Simulation summary

* KAg3Te2 (space group C2/m), (100) surface, 15.7 Å film: r2SCAN meta-GGA surface energy 0.4 J/m2